{"compound": "SnGeO4", "space_group": "Cmmm", "system": "+1.5% biaxial strain in the (010) plane", "method": "DFT-PBE", "lattice parameter a [Å]": 6.625, "b-axis lattice constant [Å]": 6.623, "c [Å]": 3.133, "volumetric mass density [g/cm3]": 6.170, "average nearest-neighbor distance ⟨dNN⟩ [Å]": 1.977, "shortest O nearest-neighbour distance [Å]": 1.942}
{"compound": "CuSO3", "space_group": "P21/m, #11", "method": "PBE+D3(BJ)", "CBM effective mass [mₑ]": 0.54}
{"compound": "bcc Fe", "space_group": "Im-3m, #229", "method": "DFT (LDA)", "electronic DOS in a window of about ±0.2 eV centered on the Fermi energy [states/eV per atom]": 1.033, "Fermi-surface average of vF [10⁵ m/s]": 4.124, "degree of spin polarisation around EF [%]": 36.77, "largest on-site spin moment [μB]": 2.024, "lab value": "ordered moment 2.22 μB (bcc, for Fe, polarised neutron diffraction)"}
{"compound": "VMoN2", "space_group": "P-6m2, #187", "system": "+1.5% uniaxial strain along [11-20]", "method": "DFT-PBE", "mean atomic volume [Å³/atom]": 9.5}
{"compound": "Ge5Si7", "space_group": "P3m1, #156", "system": "+2% uniaxial strain along [1-100], other dimensions held", "method": "DFT (LDA)", "remark": "doubtful: so small a gap may close between the k-points", "theoretical band gap Eg [eV]": 0.08}
{"compound": "Pb2SnSe3", "space_group": "P-3m1, #164", "method": "SevenNet-0 (machine-learned potential)", "E_f [eV/atom]": -0.53}
{"compound": "calcite-type GaBO3", "space_group": "R-3c", "system": "+1.2% biaxial strain in the (0001) plane", "method": "DFT (r2SCAN)", "CBM effective mass [mₑ]": 0.55}
{"compound": "Sn2Si3C4Ge", "space_group": "R3m, #160", "method": "DFT-PBEsol", "lattice parameter a [Å]": 3.417, "c [Å]": 42.70, "volumetric mass density [g/cm3]": 5.105, "average nearest-neighbor distance ⟨dNN⟩ [Å]": 1.994, "shortest Ge nearest-neighbour distance [Å]": 2.260, "first-shell Ge bond distance (max.) [Å]": 2.260}
{"compound": "Cu2Pt", "space_group": "R32, #155", "method": "vdW-DF", "electronic DOS in a window of about ±0.2 eV centered on the Fermi energy [states/eV per atom]": 0.492}
{"compound": "SnSO4", "system": "2D sheet, +1% biaxial strain in its plane", "method": "DFT-PBEsol", "average nearest-neighbor distance ⟨dNN⟩ [Å]": 1.603, "separation of the outermost nuclei along the surface normal [Å]": 4.768, "shortest Sn nearest-neighbour distance [Å]": 2.179, "first-shell Sn bond distance (max.) [Å]": 2.186}
{"compound": "Eu2CdP2", "space_group": "Cmc21", "method": "PBE+U", "net magnetic moment μ [μ_B/atom]": 2.80}
{"compound": "GeTiO4", "space_group": "P-421m, #113", "method": "DFT-PBEsol", "mean atomic volume [Å³/atom]": 9.9}